First-principles data

compound, symmetry, functional, modulus of the nickel nuclear quadrupole coupling e²Qq/h [MHz], highest-frequency Ni NQR line [MHz], principal EFG component V_zz at the Si site [×10²¹ V/m²], electric field gradient asymmetry η at the silicon nucleus
SrNiSi, P2₁3, DFT-r2SCAN, 3.78, 1.89, 4.38, 0.00